DFT results

compound; space group; theory; interband ε_2 at 0.5 eV; interband ε_2 at 0.75 eV; interband ε_2 at 1 eV; interband ε_2 at 1.25 eV; interband ε_2 at 1.5 eV; interband ε_2 at 2 eV
La2Cu2Si3; Cmcm; r2SCAN; 39; 29; 21; 22; 21; 24